First-principles data

When Pb5STe2Se2 in Imm2 (uniaxially strained by +1% along [010]) is calculated with DFT-HSE06, the longest Pb–neighbour distance in the first coordination sphere is 3.233 Å.
We ran DFT-HSE06 on BaZrPbO5 in C2/c ((100)-plane biaxial strain: -0.5%) and found that its longest Pb–neighbour distance in the first coordination sphere is 2.042 Å and its (100) out-of-plane strain is 0.180 %.
We ran DFT-r2SCAN on Pb6S2SeTe3 in C2/m (+1.5% biaxial strain in the (001) plane) and found that its longest Pb–neighbour distance in the first coordination sphere is 3.274 Å and its (001) out-of-plane strain is -1.581 %.
We ran DFT-r2SCAN on PbNb6S16 in Amm2 and found that its longest Pb–neighbour distance in the first coordination sphere is 3.369 Å.
We ran DFT-r2SCAN on SnGePb4 in Cm (external pressure of 2 GPa) and found that its longest Pb–neighbour distance in the first coordination sphere is 2.961 Å and its change in cell volume is -4.982 %.